DFT results

* silicon carbide (space group F-43m), coherent (111) twin boundary, rotation twin, hole density of 10×10²⁰ /cm³ in the valence band: PBEsol on r²SCAN geometries (remark: not checked against measurements) fault energy per unit area -16.3 mJ/m²
* ZnO (space group P63mc), inversion domain boundary of the type IDB* on (11-20): HSE06 on r²SCAN geometries (remark: not checked against measurements) fault energy per unit area 173 mJ/m²
* Cu (space group Fm-3m), intrinsic stacking fault on (111), under 2% compressive biaxial strain in the plane: LDA on r²SCAN geometries (remark: not checked against measurements) fault energy per unit area 41.4 mJ/m²
* boron arsenide (space group F-43m), (110) antiphase boundary, after a lateral shift from the ideal structure, 2% in-plane biaxial compressive strain: HSE06 on r²SCAN geometries (remark: not checked against measurements) fault energy per unit area 369 mJ/m²